Computed values

crystal & space group & system & functional & remark & result \\
\hline
Pt$_{3}$Pd$_{5}$ & R$\bar{3}$m & - & rVV10 & - & density of states within about 0.4 eV of the Fermi level 1.640 states/eV per atom \\
VSe & Cmcm & niobium-on-vanadium substitution ($\mathrm{Nb_{V}}$), 1 in 16 & r²SCAN & doubtful: the run may have ended in a false, metastable or unconverged electronic or spin state & substitution energy 1.61 eV \\
Cd$_{4}$Hg$_{2}$S$_{5}$Se & P3m1 & - & HSE & - & computed widest gap near the Fermi level 0.850 eV; computed gap between filled and empty levels 0.850 eV \\
Nb$_{2}$CrCo & P4/mmm & - & r2SCAN+rVV10 & doubtful: a missing or small moment may come from starting with too little spin, or none & volume 14.2 Å³ per atom \\